When the aqueous cleavage of the Si-H bond of Si(OH)-H on an edge of a ten-atom cage cut from silicon and capped with H, as on a (100) face (a cluster model of silicon) by OH⁻ with N(CH3)4⁺ (associative mechanism, not the lowest pathway located, 3 additional explicit waters, preformed etchant complex at 1 mol/L) is calculated with ωB97M-V/C-PCM//B3LYP-D4 (remark: this method missed its lab check), the ΔG‡(25 °C, largest rise from reactants or any earlier minimum) is 57.2 kJ mol⁻¹.
When an S atom (bonded to O and Al of the surface) of adsorbed atomic S on clean (0001) face of Al₂O₃ in the alpha phase (surface coverage 0.73 nm⁻²) is calculated with r2SCAN ΔSCF on r2SCAN+rVV10 geometries (remark: not checked against measurements), the initial-state S 2p3/2 chemical shift referenced to S bonded to 2 H atoms in the free H₂S molecule is -0.24 eV.
When the S_C–B_Si complex in 4H-SiC (4H polytype, charge 0, spin 1/2, on the hexagonal site of C and the hexagonal site of Si, about Cs symmetry, nucleus: Si with 4 C at 1.88 to 1.89 Å, 3.1 Å from the atom with the most spin, mean of 2 alike) is calculated with hybrid DFT (HSE06) (remark: the cell is far too small for this state; sensitive to the k-mesh; rough, as it's sensitive to the k-mesh; the isotropic part lacks core polarization), the weakest principal silicon-29 hyperfine coupling is -23.9 MHz, the ²⁹Si hyperfine parameter A2 (principal values ordered by magnitude) is -24.1 MHz and the largest-magnitude principal value of the ²⁹Si hyperfine tensor is -28.3 MHz.
When Ca on Zr's site next to Ta on Zr's site in monoclinic ZrO2 (P21/c) (charge -2, spin 1/2, about C1 symmetry, nucleus: Ta with 7 O at 1.97 to 2.25 Å, part of the defect and with the most spin) is calculated with hybrid DFT (HSE06) (remark: transition-metal guests' couplings missed their lab check; the orbital term is left out, and may be large; the isotropic part lacks core polarization; in a test radical the isotropic part was over 25% off the all-electron value), the ¹⁸¹Ta anisotropic hyperfine parameter b (A∥ = a + 2b) is -67.1 MHz.